First-principles data

anatase TiO2 (space group I41/amd), Mg on Ti's site next to N on O's site | HSE06 (remark: shallow levels aren't counted) | lowest stable q -3 e
ordered Hf0.5Zr0.5O2 (space group #7), La-Sc pair (La_{Hf}–Sc_{Hf}), an ordered alloy | HSE06 (remark: shallow levels aren't counted) | lowest stable q -2 e